Simulation summary

Compound  Symmetry  System  measured  Theory  Remark  Result
Sn2AuNi5  Amm2, #38  -  -  GGA-PBEsol  -  density 11.26 g/cm3; average nearest-neighbor distance 2.569 Å; length of lattice vector a 4.303 Å; unit cell dimension b 5.481 Å; c 9.100 Å; mean distance between the gold site and the 12 closest atoms 2.684 Å
NaFeSnO4  Pmc21  -  -  PBE+U  -  ΔEf -1.95 eV per atom
MgCaF4  P4/mmm, #123  -  -  GGA-PBEsol  -  ΔEf -3.62 eV per atom
B2 AuZn  Pm-3m  -  -  r²SCAN  -  DOS near EF (about ±0.2 eV) 0.229 states/eV per atom; Fermi velocity averaged over the Fermi surface 15.28 10⁵ m/s
MoZrS4  -  2D slab, under an in-plane biaxial strain of +2.4%  -  GGA-PBE  -  strain energy Es 14.54 meV atom⁻¹; mean normal membrane stress (tension positive) 2.791 N/m
CaZrO3 (calcium zirconate)  P4mm, #99  -  CaZrO3 (perovskite, Pnma): static permittivity 28 (ceramic)  GGA-PBEsol  -  static dielectric constant 38.7
low-cristobalite AlPO4  C2221  -  -  GGA-PBE  -  relative energy E_rel (reference: I-4 structure) 2.48 meV atom⁻¹
W3S4Se2  -  2D slab, uniaxial strain of +1.5% parallel to the shortest primitive vector  -  GGA-PBEsol  doubtful  valence band maximum below the vacuum level 5.29 eV
Sn3SiSe8  P-3m1  -  -  PBE+D3(BJ)  doubtful: the gap is so narrow that the bands may be inverted  reciprocal of the direction-averaged inverse hole effective mass 0.646 m_0
GaAlN2  P3m1  -  -  revPBE  -  atomic volume 11.6 Å³/atom
ordered In0.5Ga0.5Se0.5Te0.5  P3m1, #156  -  -  HSE06@PBE  doubtful: the gap is so narrow that the bands may be crossed or inverted  theoretical smallest valence-to-conduction band gap at the same k-point 0.199 eV
WTaC2  P4/mmm, #123  -  -  GGA-PBEsol  -  atomic volume 10.6 Å³/atom